DFT results

cadmium(II) oxide in No. 225, -2.25% biaxial strain in the (110) plane, other dimensions held by mBEEF => elastic strain energy 13.35 meV atom⁻¹, mean in-plane stress (negative in compression) -7.699 GPa